{"formula": "ordered BiBr₀.₅I₀.₅Cl₂", "case": "2D sheet, strained +0.5% along both in-plane axes", "xc": "RPBE", "hole eff. mass (directional harmonic avg.) [m₀]": 2.948}
{"formula": "Li₇TaO₆", "sg": "No. 146", "case": "(0001)-plane biaxial strain: +1.5%, cell clamped out of plane", "xc": "DFT-r2SCAN", "hole eff. mass (directional harmonic avg.) [m₀]": 1.224}
{"formula": "Ba₃Ti₂SnO₉", "sg": "No. 123", "case": "(100)-plane biaxial strain: +2.4%, cell clamped out of plane", "xc": "DFT-PBE", "remark": "doubtful", "hole eff. mass (directional harmonic avg.) [m₀]": 1.333}
{"formula": "BaTeF6", "sg": "Fdd2", "case": "+2% uniaxial strain along [010]", "xc": "DFT-PBEsol", "remark": "doubtful", "hole eff. mass (directional harmonic avg.) [m₀]": 4.662}
{"formula": "GeBi₃SbTe₇", "sg": "No. 156", "case": "(0001) plane strained biaxially by -2.25%", "xc": "DFT (LDA)", "hole eff. mass (directional harmonic avg.) [m₀]": 0.094}
{"formula": "MgGeNP", "sg": "No. 156", "xc": "DFT-PBEsol", "hole eff. mass (directional harmonic avg.) [m₀]": 0.321}
{"formula": "Bi₂VAsO₈", "sg": "No. 82", "case": "(110) plane strained biaxially by -0.8%", "xc": "DFT-PBE", "remark": "doubtful", "hole eff. mass (directional harmonic avg.) [m₀]": 1.216}
{"formula": "Na₃SbS₄", "sg": "No. 217", "xc": "GLLB-SC", "hole eff. mass (directional harmonic avg.) [m₀]": 1.109}
{"formula": "CdCl₂", "case": "2D sheet", "xc": "DFT-PBE", "remark": "doubtful", "hole eff. mass (directional harmonic avg.) [m₀]": 1.264}
{"formula": "GeSi₂O₆", "sg": "No. 5", "case": "-1.2% strain applied along the [001] axis", "xc": "DFT (LDA)", "remark": "doubtful", "hole eff. mass (directional harmonic avg.) [m₀]": 2.972}
{"formula": "PbWS₄", "sg": "No. 88", "xc": "DFT-PBEsol", "remark": "doubtful", "hole eff. mass (directional harmonic avg.) [m₀]": 0.908}
{"formula": "HfZrTi2O8", "sg": "Pm", "case": "+2% uniaxial strain along [001], other dimensions held", "xc": "RPBE", "remark": "doubtful", "hole eff. mass (directional harmonic avg.) [m₀]": 2.857}
{"formula": "AlN", "case": "(101̄0) plane strained biaxially by -2.4%", "xc": "DFT-PBEsol", "hole eff. mass (directional harmonic avg.) [m₀]": 0.653, "E(ε) − E(0) [meV per atom]": 15.09, "average in-plane stress (tensile positive) [GPa]": -9.774}
{"formula": "ordered PbHf₀.₅Ti₀.₅O₃", "sg": "No. 160", "xc": "PBE+U", "hole eff. mass (directional harmonic avg.) [m₀]": 0.701, "relative total energy (P4/mmm phase taken as zero) [meV per atom]": -27.27}
{"formula": "Ga₆AlP₃As₄", "sg": "No. 160", "xc": "RPBE", "hole eff. mass (directional harmonic avg.) [m₀]": 0.201}
{"formula": "Ruddlesden–Popper Li₂SrTa₂O₇", "sg": "No. 139", "case": "-1.5% strain applied along the [001] axis", "xc": "DFT-r2SCAN", "hole eff. mass (directional harmonic avg.) [m₀]": 1.513, "E(ε) − E(0) [meV per atom]": 0.800, "longitudinal stress in uniaxial tension (+) or compression (−) [GPa]": -1.232}
{"formula": "LaBiAl₂O₆", "sg": "No. 44", "xc": "DFT (LDA)", "remark": "doubtful", "hole eff. mass (directional harmonic avg.) [m₀]": 1.563}
{"formula": "ScAl₂GaO₆", "sg": "No. 146", "case": "[11̄00]–[0001] shear strain: +1.12%", "xc": "DFT-r2SCAN", "remark": "doubtful", "hole eff. mass (directional harmonic avg.) [m₀]": 4.207}
{"formula": "WMoSe2Te2", "sg": "P3m1", "xc": "DFT-PBE", "hole eff. mass (directional harmonic avg.) [m₀]": 1.042}
{"formula": "BaCaW2O8", "sg": "I-4", "case": "at 15 GPa", "xc": "DFT (LDA)", "hole eff. mass (directional harmonic avg.) [m₀]": 1.652}
{"formula": "Ag₂PbSnSe₄", "sg": "No. 82", "xc": "PBE+D3", "hole eff. mass (directional harmonic avg.) [m₀]": 0.739}
{"formula": "B₁₂GeC₂", "sg": "No. 8", "case": "uniaxially strained by +2.4% along [001], zero transverse strain", "xc": "GLLB-SC", "remark": "doubtful", "hole eff. mass (directional harmonic avg.) [m₀]": 0.816}
{"formula": "YNbO4", "sg": "P-4m2", "case": "at 4 GPa", "xc": "DFT-PBE", "hole eff. mass (directional harmonic avg.) [m₀]": 1.488}
{"formula": "AlYO3", "sg": "P3m1", "xc": "DFT-PBE", "hole eff. mass (directional harmonic avg.) [m₀]": 1.296, "G_Hill [GPa]": 43.12, "Young's modulus (Voigt–Reuss–Hill average) [GPa]": 109.7, "single-crystal elastic constant C11 [GPa]": 254.7, "single-crystal elastic constant C12 [GPa]": 99.84}